First-principles data

PBEsol+D3 run on double perovskite AgK₂SbCl₆ finished: formation energy = -1.56 eV/atom
PBEsol run on Cd₂MgO₃(10-10) surface (space group P-3m1, No. 164), 5.6-Å-thick slab finished: electron affinity = 4.95 eV
r2SCAN run on W₂TiZrN₂(0 1 0) surface (space group Amm2, No. 38), 3.5-Å-thick slab finished: work function = 4.48 eV
r2SCAN run on Si₃C₂Ge (space group Imm2, No. 44), substitutional P on the C site (PC), doped with 25% phosphorus finished: lattice constant a = 3.496 Å, lattice constant b = 10.35 Å, lattice constant c = 4.824 Å, mean distance from the doped site to its 4 nearest neighbours = 2.271 Å, change in volume per atom = 10.81 %
HSE06@PBE run on T2-Al₂MgC₂(10-11) surface, 10.5-Å-thick slab finished: calculated band gap = 2.35 eV
PBEsol run on Ga₃Fe(1 0 0) surface (space group P4₂/mnm, No. 136), 12.4-Å-thick slab (remark: doubtful) finished: surface energy = 2.05 J/m2
PBE+D3 run on montroydite (HgO) (space group Pnma, No. 62), substitutional Cl on the O site (ClO), 1 out of 16 (remark: doubtful: it includes the strain energy of another functional's geometry) finished: substitution energy = 0.75 eV
PET-MAD-S 1.6 (machine-learned potential) run on NbHfS₄, ultrathin sheet (remark: doubtful: the cell and its end members may not have kept one structure) finished: energy of mixing from HfS2 and NbS2 as such sheets = 16.43 meV/atom
PBEsol run on Ni₃CdO₄, ultrathin sheet (remark: doubtful: it includes the strain energy of another functional's geometry) finished: energy of mixing from NiO and CdO as such sheets = 65.87 meV/atom
r2SCAN run on rock-salt BaO (space group Fm-3m), (001) surface, 11.0 Å film finished: mean distance to the nearest neighbour = 2.577 Å, distance between the film's outermost nuclei = 8.263 Å, shortest distance between two atoms = 2.560 Å
PBEsol run on SrF₂, (111) surface slab, thickness ≈ 10 Å, Cl substituted for the outermost F finished: electron affinity = 3.26 eV
PBEsol run on ZnCdSSe (space group Pmm2, No. 25), substitutional N on the S site (NS), 1 out of 8 (remark: doubtful) finished: substitution energy = 3.13 eV